DFT results

Task: estimate the r²SCAN with HSE06 band edges result for a scandium-on-tungsten antisite (ScW) in scandium tungsten oxide Sc<sub>2</sub>WO<sub>6</sub> (space group P4<sub>2</sub>/mnm) (at the allowed chemical potentials that minimize its formation energy) (remark: further charges may be stable).
Answer: formation energy with Fermi level in mid gap 2.34 eV

Q: What does r²SCAN+U give for KPbFeOF<sub>6</sub> (space group P2<sub>1</sub>/m)?
A: The electron density of states mass is 14 m_e, the effective density of conduction states at 300 K is 1.3e+21 per cm³, the distance to the next conduction band of its spin is 0.01 eV, the hole mass is 2.7 m_e, the hole density of states mass is 3.6 m_e and the effective density of valence states at 300 K is 1.7e+20 per cm³.

Task: estimate the r²SCAN result for the molybdenum oxide MoO<sub>3</sub> (space group Pc).
Answer: hole polaron mass 7.4 m_e

Q: What does r²SCAN give for the strontium calcium manganese sulfide SrCaMnS<sub>3</sub> (space group Pnma)?
A: The Neel temperature is 53 K.

Task: estimate the r²SCAN+SOC result for Mn2Fe4Al2C (space group P4/mmm).
Answer: orbital moments (spins along c, Mn) 0.023 μB and orbital moments (spins along a, Mn) 0.019 μB

Task: estimate the r²SCAN result for NaLi2HgF8 (space group P2/m).
Answer: net moment 0.00 μB per atom

Task: estimate the r²SCAN result for the praseodymium platinum antimonide Pr<sub>3</sub>Pt<sub>3</sub>Sb<sub>4</sub> (space group I-43d).
Answer: field gradient Vzz (Pt) 0.53 ×10²¹ V/m² and field gradient's asymmetry (Pt) 0.00

Task: estimate the r²SCAN result for the lanthanum copper gold arsenide La<sub>2</sub>Cu<sub>3</sub>AuAs<sub>4</sub> (space group P-4m2).
Answer: quadrupole coupling size (Au) 38.6 MHz and highest NQR line (Au) 19.3 MHz

Task: estimate the r²SCAN+SOC result for TiVCo<sub>2</sub> intermetallic (space group P4/mmm).
Answer: orbital moments (spins along c, Ti) -0.013 μB

Task: estimate the r²SCAN result for the copper gold fluoride CuAuF<sub>4</sub> (space group I4/mcm).
Answer: field gradient Vzz (Au) -16.6 ×10²¹ V/m² and field gradient's asymmetry (Au) 0.45

Task: estimate the r²SCAN result for BaCaAl<sub>2</sub> intermetallic (space group C2/m).
Answer: cohesive energy 3.07 eV/atom, states at Fermi level 0.29 per eV per atom, unenhanced Sommerfeld coefficient 2.76 mJ/(mol K²) and density 2.57 g/cm³

Task: estimate the r²SCAN result for Pt2ZrGa (space group P63/mmc).
Answer: field gradient Vzz (Pt) -13.2 ×10²¹ V/m² and field gradient's asymmetry (Pt) 0.00

Q: What does r²SCAN+SOC give for the molybdenum chromium germanide Mo<sub>2</sub>CrGe (space group P4<sub>2</sub>/mmc)?
A: The orbital moments (spins along c, Cr) is 0.005 μB and the orbital moments (spins along a, Cr) is 0.000 μB.

Task: estimate the r²SCAN+rVV10 with HSE06 band edges result for trigonal Pr<sub>2</sub>O<sub>3</sub>(0001) on rhombohedral GeSb<sub>2</sub>Te<sub>4</sub>(0001) (remark: 4f levels left out; this method missed its lab check).
Answer: conduction offset (film less substrate) 2.39 eV

Task: estimate the r²SCAN+U+rVV10 shifted to the HSE06 gap result for Co(CO<sub>3</sub>)(O<sub>2</sub>) (space group P1).
Answer: refractive index at long wavelengths 1.71, electronic permittivity 2.95, refractive index at 589 nm 1.77, birefringence at long wavelengths 0.302, birefringence at 589 nm 0.348 and Abbe number 13

Q: What does r²SCAN+rVV10 with HSE06 band edges give for orthorhombic PbBr<sub>2</sub>(100) on trirutile-type MgTa<sub>2</sub>O<sub>6</sub>(100) (remark: this method missed its lab check)?
A: The conduction offset (film less substrate) is 0.27 eV.